formula & symmetry & system & method & remark & adsorption energy per N atom (against ½ N2, negative if bound, without zero-point energy) [eV] \\
\hline
cubic Cu & Fm-3m, No. 225 & isolated 1.14 nm thick (110) slab, 9-atomic-layer slab, ordered N adsorption on the top side at a coverage of 5.5 × 10¹⁴ atoms/cm² & RPBE on rescaled r²SCAN geometries & not checked against measurements & 1.51 \\